First-principles data

## amorphous In-Ga-Zn-O (In:Ga:Zn = 2:3:1), Zn atom (neighbours O at 1.95, 2.00, 2.01 and 2.03 Å; nearest metal Zn at 2.71 Å; 4.12 Å from the defect) at an O vacancy (charge +1; the missing O was bonded to 1 In and 2 Ga; nearest metals Ga at 1.8 Å, In at 2.1 Å, Ga at 2.6 Å, Ga at 3.4 Å and Ga at 3.7 Å)
LAK on r2SCAN geometries results
remark: a learned potential made the glass; this form is never the stable one in HSE06
net s spin on the atom (in its PAW sphere): 0.003 electrons
net p spin on the atom (in its PAW sphere): 0.001 electrons
net d spin on the atom (in its PAW sphere): 0.000 electrons